{"formula": "amorphous InGaZnO4 (a-InGaZnO4)", "case": "O atom (bonded to 2 Ga and 1 Zn; to 1 In, 1 Ga and 2 Zn without the defect; 3.77 Å from the defect) at interstitial H (charge +1; as a hydroxyl; nearest metals Ga at 2.3 Å, Zn at 2.6 Å, In at 2.8 Å, In at 2.9 Å and In at 3.0 Å)", "xc": "HSE06 on r2SCAN geometries", "remark": "such values missed their lab check; a learned potential made the glass; includes a lasting rearrangement of the glass", "¹⁷O QCC (C_Q) [MHz]": -4.02}
{"formula": "a-InGaZnO (In:Ga:Zn = 2:1:1)", "case": "O atom (bonded to 1 In, 1 Ga and 1 Zn at 1.85 to 2.16 Å), pristine, quenched model 2", "xc": "HSE06 on r2SCAN geometries", "remark": "such values missed their lab check; a learned potential made the glass", "¹⁷O QCC (C_Q) [MHz]": 5.23}
{"formula": "a-InGaZnO (In:Ga:Zn = 1:1:2)", "case": "O atom (bonded to 1 In, 1 Ga and 1 Zn at 1.84 to 2.09 Å), pristine, quenched model 1", "xc": "LAK on r2SCAN geometries", "remark": "such values missed their lab check; a learned potential made the glass", "¹⁷O QCC (C_Q) [MHz]": 5.57}
{"formula": "amorphous gallium zinc oxide with an atomic Ga:Zn ratio of 2:1", "case": "O atom (bonded to 2 Ga and 2 Zn at 1.87 to 2.15 Å), pristine, quenched model 1", "xc": "HSE06 on r2SCAN geometries", "remark": "such values missed their lab check; a learned potential made the glass", "¹⁷O QCC (C_Q) [MHz]": 2.14}
{"formula": "a-InGaZnO (In:Ga:Zn = 4:2:3)", "case": "O atom (bonded to 2 In and 1 Ga at 1.86 to 2.10 Å), pristine, quenched model 3", "xc": "LAK on r2SCAN geometries", "remark": "such values missed their lab check; a learned potential made the glass", "¹⁷O QCC (C_Q) [MHz]": 5.87}
{"formula": "a-InGaZnO (In:Ga:Zn = 3:1:1)", "case": "O atom (bonded to 3 In and 1 Zn at 2.10 to 2.40 Å), pristine, quenched model 4", "xc": "r²SCAN", "remark": "such values missed their lab check; a learned potential made the glass", "¹⁷O QCC (C_Q) [MHz]": 3.42, "electric field gradient asymmetry parameter": 0.80}
{"formula": "amorphous In-Zn oxide (In:Zn = 5:1)", "case": "O atom (bonded to 3 In and 1 Zn; 3.58 Å from the defect) at interstitial H (charge -1; as a hydroxyl; nearest metals In at 2.4 Å, In at 2.7 Å, In at 2.7 Å, In at 2.7 Å and In at 2.8 Å)", "xc": "HSE06 on r2SCAN geometries", "remark": "such values missed their lab check; a learned potential made the glass; it may ionize in a larger cell; metals trap two of the electrons, and in HSE06 such forms are almost never as stable as charge +1", "¹⁷O QCC (C_Q) [MHz]": -2.87}
{"formula": "amorphous indium gallium oxide with an atomic In:Ga ratio of 1:1", "case": "O atom (bonded to 2 In and 2 Ga; 2.88 Å from the defect) at interstitial H (charge -1; as H on metal; nearest metals Ga at 1.6 Å, Ga at 2.0 Å, Ga at 2.8 Å, In at 3.2 Å and In at 3.2 Å)", "xc": "r²SCAN", "remark": "such values missed their lab check; a learned potential made the glass; usually not the lowest form at this charge", "¹⁷O QCC (C_Q) [MHz]": 0.57, "electric field gradient asymmetry parameter": 0.67}
{"formula": "amorphous Ga2O3 (a-Ga2O3)", "case": "O atom (neighbours Ga at 1.90 Å (which has 5 O), Ga at 1.97 Å (3 O), Ga at 2.17 Å (5 O); 3.02 Å from the defect) at interstitial H (charge -1; as H on metal; nearest metals Ga at 1.5 Å, Ga at 2.3 Å, Ga at 3.0 Å, Ga at 3.4 Å and Ga at 3.5 Å)", "xc": "r²SCAN", "remark": "such values missed their lab check; a learned potential made the glass; usually not the lowest form at this charge; includes a lasting rearrangement of the glass", "¹⁷O QCC (C_Q) [MHz]": 3.82, "electric field gradient asymmetry parameter": 0.55}
{"formula": "a-InGaZnO (In:Ga:Zn = 2:1:2)", "case": "O atom (bonded to 2 In and 1 Ga; to 2 In, 1 Ga and 1 Zn without the defect; 2.34 Å from the defect) at an O vacancy holding one H (charge -1; as H on metal; the missing O was bonded to 2 In, 1 Ga and 1 Zn; nearest metals Zn at 1.9 Å, In at 2.0 Å, In at 2.5 Å, Ga at 2.6 Å and Zn at 3.2 Å)", "xc": "r²SCAN", "remark": "such values missed their lab check; a learned potential made the glass; metals trap two of the electrons, and in HSE06 such forms are almost never as stable as charge +1", "¹⁷O QCC (C_Q) [MHz]": 4.52, "electric field gradient asymmetry parameter": 0.62}
{"formula": "amorphous indium zinc oxide with an atomic In:Zn ratio of 2:1", "case": "O atom (bonded to 3 In and 1 Zn at 2.03 to 2.16 Å), pristine, quenched model 1", "xc": "HSE06 on r2SCAN geometries", "remark": "such values missed their lab check; a learned potential made the glass; the sign means little, as η is near 1", "¹⁷O QCC (C_Q) [MHz]": 3.23}
{"formula": "amorphous indium zinc oxide with an atomic In:Zn ratio of 1:3", "case": "O atom (bonded to 1 In and 3 Zn at 1.95 to 2.22 Å), pristine, quenched model 1", "xc": "r²SCAN", "remark": "such values missed their lab check; a learned potential made the glass", "¹⁷O QCC (C_Q) [MHz]": 1.91, "electric field gradient asymmetry parameter": 0.55}
{"formula": "a-InGaZnO (In:Ga:Zn = 5:1:3)", "case": "O atom (neighbours Ga at 1.84 Å (which has 4 O), In at 2.19 Å (6 O), In at 2.28 Å (6 O), Zn at 2.35 Å (5 O); 2.68 Å from the defect) at an O vacancy (charge +2; the missing O was bonded to 2 In and 1 Zn; nearest metals Zn at 2.2 Å, In at 2.3 Å, In at 2.7 Å, Zn at 3.2 Å and In at 3.3 Å)", "xc": "r²SCAN", "remark": "such values missed their lab check; a learned potential made the glass", "¹⁷O QCC (C_Q) [MHz]": 3.31, "electric field gradient asymmetry parameter": 0.65}
{"formula": "amorphous Ga-Zn oxide (Ga:Zn = 1:5)", "case": "O atom (bonded to 2 Ga and 1 Zn; 2.94 Å from the defect) at an O vacancy holding two H (charge 0; as two H on metals; the missing O was bonded to 2 Ga and 1 Zn; nearest metals Ga at 1.7 Å, Zn at 1.9 Å, Ga at 2.9 Å, Zn at 3.4 Å and Zn at 3.6 Å)", "xc": "r²SCAN", "remark": "such values missed their lab check; a learned potential made the glass; includes a lasting rearrangement of the glass", "¹⁷O QCC (C_Q) [MHz]": 4.94, "electric field gradient asymmetry parameter": 0.55}
{"formula": "a-InGaZnO (In:Ga:Zn = 1:4:1)", "case": "O atom (bonded to 3 Ga; 4.00 Å from the defect) at interstitial H (charge +1; as a hydroxyl; nearest metals In at 2.5 Å, In at 2.7 Å, Ga at 3.0 Å, In at 3.2 Å and In at 3.3 Å)", "xc": "LAK on r2SCAN geometries", "remark": "such values missed their lab check; a learned potential made the glass", "¹⁷O QCC (C_Q) [MHz]": 5.19}
{"formula": "a-InGaZnO (In:Ga:Zn = 1:3:6)", "case": "O atom (bonded to 1 In, 1 Ga and 2 Zn at 1.90 to 2.19 Å), pristine, quenched model 1", "xc": "r²SCAN", "remark": "such values missed their lab check; a learned potential made the glass", "¹⁷O QCC (C_Q) [MHz]": 1.59, "electric field gradient asymmetry parameter": 0.83}
{"formula": "amorphous indium zinc oxide with an atomic In:Zn ratio of 1:1", "case": "O atom (bonded to 2 In and 2 Zn at 1.90 to 2.24 Å), pristine, quenched model 3", "xc": "r2SCAN with semicore states", "remark": "such values missed their lab check; a learned potential made the glass", "¹⁷O QCC (C_Q) [MHz]": -1.60}
{"formula": "a-InGaZnO (In:Ga:Zn = 10:1:1)", "case": "O atom (bonded to 3 In; 2.89 Å from the defect) at interstitial H (charge +1; as a hydroxyl; nearest metals In at 2.5 Å, In at 2.6 Å, Zn at 2.8 Å, In at 3.1 Å and Ga at 3.3 Å)", "xc": "r²SCAN", "remark": "such values missed their lab check; a learned potential made the glass", "¹⁷O QCC (C_Q) [MHz]": 4.41, "electric field gradient asymmetry parameter": 0.34}
{"formula": "a-InGaZnO (In:Ga:Zn = 1:1:4)", "case": "O atom (bonded to 2 Ga and 1 Zn; 3.82 Å from the defect) (the lower in coupling of 2 such) at interstitial H (charge +1; as a hydroxyl; nearest metals Zn at 2.3 Å, Zn at 2.5 Å, Zn at 2.5 Å, In at 2.6 Å and Ga at 2.7 Å)", "xc": "HSE06 on r2SCAN geometries", "remark": "such values missed their lab check; a learned potential made the glass", "¹⁷O QCC (C_Q) [MHz]": 3.84}
{"formula": "amorphous In-Ga-Zn oxide (In:Ga:Zn = 3:2:1)", "case": "O atom (bonded to 2 In and 1 Ga; 2.37 Å from the defect) at interstitial H (charge -1; as a hydroxyl; nearest metals Zn at 2.5 Å, Ga at 2.5 Å, In at 2.7 Å, In at 2.8 Å and Ga at 3.0 Å)", "xc": "HSE06 on r2SCAN geometries", "remark": "such values missed their lab check; a learned potential made the glass; metals trap two of the electrons, and in HSE06 such forms are almost never as stable as charge +1", "¹⁷O QCC (C_Q) [MHz]": 5.48}
{"formula": "a-InGaZnO (In:Ga:Zn = 1:2:1)", "case": "O atom (bonded to 1 In and 2 Ga; 3.67 Å from the defect) at an O vacancy (charge +2; the missing O was bonded to 1 Ga and 3 Zn; nearest metals Zn at 2.2 Å, Zn at 2.4 Å, Ga at 2.7 Å, Zn at 2.9 Å and In at 3.5 Å)", "xc": "LAK on r2SCAN geometries", "remark": "such values missed their lab check; a learned potential made the glass", "¹⁷O QCC (C_Q) [MHz]": 5.70}
{"formula": "amorphous indium gallium oxide with an atomic In:Ga ratio of 1:5", "case": "O atom (bonded to 3 Ga; 3.36 Å from the defect) at interstitial H (charge +1; as a hydroxyl; nearest metals Ga at 2.3 Å, Ga at 2.6 Å, Ga at 2.6 Å, Ga at 2.7 Å and Ga at 2.9 Å)", "xc": "HSE06 on r2SCAN geometries", "remark": "such values missed their lab check; a learned potential made the glass", "¹⁷O QCC (C_Q) [MHz]": 5.32}
{"formula": "amorphous In-Ga-Zn oxide (In:Ga:Zn = 2:2:1)", "case": "O atom (bonded to 1 In, 1 Ga and 2 Zn at 1.90 to 2.26 Å), defect-free, quenched sample 1", "xc": "r²SCAN", "remark": "such values missed their lab check; a learned potential made the glass; the sign means little, as η is near 1", "¹⁷O QCC (C_Q) [MHz]": -2.27, "electric field gradient asymmetry parameter": 0.97}
{"formula": "a-InGaZnO (In:Ga:Zn = 2:3:1)", "case": "O atom (neighbours Ga at 1.84 Å (which has 4 O), Zn at 1.92 Å (4 O), Zn at 1.98 Å (4 O); 2.78 Å from the defect) at interstitial H (charge -1; as H on metal; nearest metals Zn at 1.6 Å, Ga at 2.6 Å, Ga at 2.7 Å, Ga at 3.1 Å and Ga at 3.1 Å)", "xc": "r²SCAN", "remark": "such values missed their lab check; a learned potential made the glass; usually not the lowest form at this charge", "¹⁷O QCC (C_Q) [MHz]": 5.10, "electric field gradient asymmetry parameter": 0.14}
{"formula": "amorphous indium gallium oxide with an atomic In:Ga ratio of 1:2", "case": "O atom (bonded to 3 In and 1 Ga at 2.00 to 2.23 Å), pristine, quenched model 2", "xc": "HSE06 on r2SCAN geometries", "remark": "such values missed their lab check; a learned potential made the glass", "¹⁷O QCC (C_Q) [MHz]": 1.69}
{"formula": "a-InGaZnO (In:Ga:Zn = 5:1:6)", "case": "O atom (bonded to 2 In, 1 Ga and 1 Zn; 2.85 Å from the defect) at an O vacancy holding one H (charge -1; as H on metal; the missing O was bonded to 1 In and 3 Zn; nearest metals Zn at 1.6 Å, Zn at 1.8 Å, In at 2.0 Å, Zn at 2.2 Å and Zn at 3.1 Å)", "xc": "r²SCAN", "remark": "such values missed their lab check; a learned potential made the glass; it may ionize in a larger cell; metals trap two of the electrons, and in HSE06 such forms are almost never as stable as charge +1", "¹⁷O QCC (C_Q) [MHz]": 1.67, "electric field gradient asymmetry parameter": 0.86}
{"formula": "amorphous In-Ga-Zn oxide (In:Ga:Zn = 1:3:2)", "case": "O atom (neighbours Ga at 1.85 Å (which has 4 O), Ga at 1.93 Å (4 O), Zn at 1.97 Å (4 O); 3.58 Å from the defect) at an O vacancy holding one H (charge -1; as H on metal; the missing O was bonded to 2 In and 1 Ga; nearest metals Ga at 1.8 Å, In at 1.8 Å, In at 2.0 Å, Ga at 3.2 Å and Ga at 3.2 Å)", "xc": "HSE06 on r2SCAN geometries", "remark": "such values missed their lab check; a learned potential made the glass; it may ionize in a larger cell; metals trap two of the electrons, and in HSE06 such forms are almost never as stable as charge +1", "¹⁷O QCC (C_Q) [MHz]": 5.00, "electric field gradient asymmetry parameter": 0.47}